am-InGaZnO4, O atom (bonded to 1 In and 3 Zn at 1.92 to 2.22 Å), defect-free, quenched sample 8 by LAK on r²SCAN geometries (remark: such values missed their lab check; a learned potential made the glass; the sign means little, as η is near 1) → ¹⁷O quadrupole coupling C_Q (eQV_zz/h) -2.28 MHz